First-principles data

Calculations on a two-dimensional structure of CrPS4 with PBE yield a max. atomic spin moment m_s of 2.771 μB.
Calculations on a two-dimensional structure of H2MnO2 (+2% biaxial strain in its plane) with PBEsol yield a max. atomic spin moment m_s of 4.498 μB and an average in-plane stress σ_2D (+ tensile, − compressive) of 1.445 N/m.
Calculations on SnFeP2O8 (P2_1/m) with PBE+U yield a max. atomic spin moment m_s of 3.760 μB.
With PBE+U, we obtain for Cr4TlNaO8 (Pmmn) a max. atomic spin moment m_s of 2.960 μB.
Calculations on CeB6 (Pm-3m) (+1% uniaxial strain along [111]) with r²SCAN yield a max. atomic spin moment m_s of 0.749 μB, an energy difference ΔE with respect to the unstrained lattice of 0.630 meV/atom and a uniaxial stress (tension positive) of 2.100 GPa. Measurements on unstrained CeB6 (CaB6 type, Pm-3m) find an ordered moment of 0.7 μB (for Ce, 1.3 K).
With HSE06, we obtain for GaInCuO4 (R3m) a max. atomic spin moment m_s of 0.784 μB.
With PBEsol, we obtain for MnNi (P4/mmm) a max. atomic spin moment m_s of 2.679 μB.
With PBEsol, we obtain for TiNbO4 (Pc) a max. atomic spin moment m_s of 0.441 μB.
Calculations on CsMn4O8 (I4/m) with PBE+U yield a max. atomic spin moment m_s of 3.540 μB.
With PBE+D3(BJ), we obtain for AlGdO3 (P3m1) a max. atomic spin moment m_s of 6.760 μB. When AlGdO3 (Pnma) is measured, the ordered moment is 6.1 μB (for Gd, below 0.83 of the Néel temperature, neutron diffraction).
Calculations on CdEu (R-3m) (on the lattice of CaCd) with PBEsol yield a max. atomic spin moment m_s of 6.700 μB.
Calculations on Ag2Mn3TiO8 (Cmc2_1) with PBE+U yield a max. atomic spin moment m_s of 3.940 μB.
Calculations on TiZrNi2O6 (R3) with PBE yield a max. atomic spin moment m_s of 1.551 μB.
With PBE, we obtain for HfCoB (Pmma) a max. atomic spin moment m_s of 0.000 μB.
Calculations on GdTaP2Cl2 (R-3m) with r²SCAN yield a max. atomic spin moment m_s of 6.982 μB.
Calculations on Mo2VCsO8 (P-3m1) with LDA yield a max. atomic spin moment m_s of 1.361 μB.